DFT results

## gas-phase reaction IrCl(cod) + SiH4 → IrH(cod) + SiH3Cl, cod: 1,5-cyclooctadiene
ωB97M-V//PBE0-D3(BJ) results
remark: not checked against measurements
298 K reaction enthalpy: 47.4 kJ/mol
ΔG$_{r}$ at 298 K and 1 bar: 43 kJ/mol
ΔG$_{r}$ at 500 K and 1 bar: 38 kJ/mol
ΔG$_{r}$ at 700 K and 1 bar: 34 kJ/mol

## non-crystalline Al$_{2}$O$_{3}$ with 7.2 surface OH groups per square nanometer, H2 adsorbed on a full inhibitor layer of CF3COOH (bound by CF3COOH + OH* → C2O2F3* + H2O; 3.6 per nm²), surface cell area 1.11 nm²
rev-vdW-DF2//r²SCAN+rVV10 results
remark: r2SCAN+rVV10 missed its lab check on layers' densities and losses; one patch of a glass that a learned potential made; the slab has a lower form
non-dissociative adsorption energy (negative if bound): -0.12 eV

## cleavage of the Hf–O bond by aqueous HF$_{2}$⁻ in the Hf(OH)$_{3}$-OHf(OH)$_{3}$ cluster model of HfO$_{2}$, no further explicit waters, etchant at 1 mol/L, a path on which the metal first binds the new group
ωB97M-V/SMD//B3LYP-D4 results
remark: this method missed its lab check; the change with temperature is unreliable; the metal has fewer neighbors than in many solids, so may react far more easily than its film; the metal may hold too few waters; with so few waters the separated reactants lie too high, so the etchant seems too reactive; ωB97M-V's barriers on metals are below measured ones; forms with a further bridge, which can be much lower, were left out
Gibbs free energy of activation ΔG‡ at 80 °C for the greatest climb from the reactants or any previously reached minimum: 67.7 kJ/mol
log10 of the reaction rate per bond in 1/s from the Eyring equation at 80 °C with 1 M etchant: 2.9

## β-Si3N4(0001) with 6.0 NH2 and 6.0 NH per nm², surface N atom (bonded to 2 Si, and to Zr of the adsorbate; 1.4 Å below the adsorbate-free surface's top heavy atom) beside the adsorbed product of the step N-H* + ZrCl4 → N-ZrCl3* + HCl, coverage 0.67 per nm²
r²SCAN on r²SCAN+rVV10 geometries results
remark: the product may have lower forms
ground-state Bader charge of N: -2.11 e
Bader atomic charge q(N) in the core-hole final state, hole charge counted: -1.62 e

## rock salt AlN with compensating vacancies on 4.17% of the cation sites and compensating vacancies on 4.17% of the N sites, fully relaxed Al$_{46}$N$_{46}$ supercell
r²SCAN+rVV10 results
remark: this method missed its lab check
energy relative to the wurtzite-type (B4) structure: 237.4 meV per formula unit

## monoclinic (P21/c) Hf0.5Zr0.5O2 with Ba on 3.12% of the cation sites and compensating vacancies on 1.56% of the O sites, clamped to the polar phase's (111) plane at +3% biaxial strain, in its own lowest orientation, one quasi-random Zr16Hf15BaO63 cell
r²SCAN+rVV10 results
effective coordination of Ba atoms: 6.2
d$_{mean}$(Ba), bond length: 2.582 Å
effective coordination of Hf atoms: 6.6
d$_{mean}$(Hf), bond length: 2.127 Å
effective coordination of Zr atoms: 6.6
d$_{mean}$(Zr), bond length: 2.141 Å

## CdF$_{2}$ (111), reaction Cd* + 2 F* + 2 Al(CH3)3(g) → Cd vacancy + Cd(CH3)2(g) + 2 AlF(CH3)2(g) at a top Cd atom (originally bonded to 7 F), 1.50 nm² supercell
HSE06-D3(BJ)//r²SCAN+rVV10 results
remark: r2SCAN+rVV10 missed its lab check on which materials etch
overall energy of reaction per atom etched: 1.38 eV

## monoclinic (P21/c) ZrO2 with La on 12.5% of the cation sites, Ge on 6.25% of the cation sites and compensating vacancies on 3.12% of the O sites, stress-free, one quasi-random Zr26La4Ge2O62 cell
HSE06 results
remark: not checked against measurements; the monoclinic phase is strongly distorted
calculated bandgap energy (counting any defect levels): 5.30 eV